Simulation summary

compound & space group & case & functional & remark & result \\
\hline
4H-SiC & P6$_{3}$mc & vacancy–Si defect pair (V$_{C}$–Si$_{C}$), on the hexagonal site of C and the quasi-cubic site of C, net spin 0 μB at charge 0 and 1 μB at charge -1 & DD-r2SCAN & such values missed their lab check & E$_{rel}$ (q = 0, from the q = -1 geometry) 0.55 eV; Huang–Rhys factor in charge state 0, starting from the geometry of charge state -1 13; accepting-mode phonon energy ħΩ for charge state 0, along the 0/-1 configuration coordinate 39 meV; E$_{rel}$ (q = -1, from the q = 0 geometry) 0.53 eV; Huang–Rhys factor in charge state -1, starting from the geometry of charge state 0 12; accepting-mode phonon energy ħΩ for charge state -1, along the 0/-1 configuration coordinate 39 meV \\
α-Al$_{2}$O$_{3}$ & - & W substituting for Al, net spin 2 μB at charge -1 and 1 μB at charge -2 & DD-r2SCAN & one charge is never the lowest (negative U); a lower state was found; such values missed their lab check & E$_{rel}$ (q = -1, from the q = -2 geometry) 2.76 eV; Huang–Rhys factor in charge state -1, starting from the geometry of charge state -2 74; accepting-mode phonon energy ħΩ for charge state -1, along the -1/-2 configuration coordinate 34 meV; E$_{rel}$ (q = -2, from the q = -1 geometry) 1.07 eV; Huang–Rhys factor in charge state -2, starting from the geometry of charge state -1 27; accepting-mode phonon energy ħΩ for charge state -2, along the -1/-2 configuration coordinate 29 meV \\
monoclinic HfO$_{2}$ & - & H–vacancy defect pair (H$_{i}$–V$_{O}$), on the O site with 3 Hf neighbours at a mean 2.08 Å, net spin 1 μB at charge 0 and 0 μB at charge -1, in a metastable form at charge -1 & hybrid DFT (HSE06) & one charge is never the lowest (negative U); such values missed their lab check & E$_{rel}$ (q = 0, from the q = -1 geometry) 1.69 eV; E$_{rel}$ (q = -1, from the q = 0 geometry) 0.91 eV \\
β-Si3N4 & P63/m & C on Si's site next to Hf on Si's site, net spin 0 μB at charge -2 and 1 μB at charge -3 & HISS & it has rearranged away from the named sites; such values missed their lab check & E$_{rel}$ (q = -2, from the q = -3 geometry) 1.00 eV; Huang–Rhys factor in charge state -2, starting from the geometry of charge state -3 14; accepting-mode phonon energy ħΩ for charge state -2, along the -2/-3 configuration coordinate 65 meV; E$_{rel}$ (q = -3, from the q = -2 geometry) 0.93 eV; Huang–Rhys factor in charge state -3, starting from the geometry of charge state -2 13; accepting-mode phonon energy ħΩ for charge state -3, along the -2/-3 configuration coordinate 64 meV \\
h-BN & - & N vacancy, net spin 0 μB at charge +1 and 1 μB at charge 0 & DD-r2SCAN & such values missed their lab check & E$_{rel}$ (q = +1, from the q = 0 geometry) 1.08 eV; Huang–Rhys factor in charge state +1, starting from the geometry of charge state 0 21; accepting-mode phonon energy ħΩ for charge state +1, along the +1/0 configuration coordinate 47 meV; E$_{rel}$ (q = 0, from the q = +1 geometry) 0.69 eV; Huang–Rhys factor in charge state 0, starting from the geometry of charge state +1 13; accepting-mode phonon energy ħΩ for charge state 0, along the +1/0 configuration coordinate 44 meV \\
alpha-quartz GeO2 & P3121 & B on Ge's site, net spin 2 μB at charge +1 and 1 μB at charge 0, in a metastable form at charge 0 & HISS & the same atoms are lower as another defect; such values missed their lab check & E$_{rel}$ (q = +1, from the q = 0 geometry) 1.31 eV; Huang–Rhys factor in charge state +1, starting from the geometry of charge state 0 30; accepting-mode phonon energy ħΩ for charge state +1, along the +1/0 configuration coordinate 39 meV; E$_{rel}$ (q = 0, from the q = +1 geometry) 1.80 eV; Huang–Rhys factor in charge state 0, starting from the geometry of charge state +1 52; accepting-mode phonon energy ħΩ for charge state 0, along the +1/0 configuration coordinate 31 meV \\
wurtzite AlN & P63mc & Pd on Al's site, net spin 2 μB at charge -1 and 1 μB at charge -2 & HISS & such values missed their lab check & E$_{rel}$ (q = -1, from the q = -2 geometry) 0.71 eV; Huang–Rhys factor in charge state -1, starting from the geometry of charge state -2 12; accepting-mode phonon energy ħΩ for charge state -1, along the -1/-2 configuration coordinate 52 meV; E$_{rel}$ (q = -2, from the q = -1 geometry) 0.70 eV; Huang–Rhys factor in charge state -2, starting from the geometry of charge state -1 12; accepting-mode phonon energy ħΩ for charge state -2, along the -1/-2 configuration coordinate 48 meV \\
wurtzite GaN & P6$_{3}$mc & N–Fe defect pair (N$_{i}$–Fe$_{Ga}$), net spin 3 μB at charge +1 and 4 μB at charge 0, in a metastable form at charge +1 & DFT (r2SCAN) & may be a broken-symmetry spin state; such values missed their lab check & E$_{rel}$ (q = +1, from the q = 0 geometry) 0.51 eV; Huang–Rhys factor in charge state +1, starting from the geometry of charge state 0 10; accepting-mode phonon energy ħΩ for charge state +1, along the +1/0 configuration coordinate 44 meV; E$_{rel}$ (q = 0, from the q = +1 geometry) 0.54 eV; Huang–Rhys factor in charge state 0, starting from the geometry of charge state +1 10; accepting-mode phonon energy ħΩ for charge state 0, along the +1/0 configuration coordinate 46 meV \\